Calculated properties

Within PBE+D3(BJ), a neutral H interstitial (H_i) in cubic ordered Zn0.25Cd0.75Se (space group P-43m, #215) (32-atom cell, from the pure elements) (remark: doubtful: it includes the strain energy of another functional's geometry) is found to have an E_f of 1.81 eV.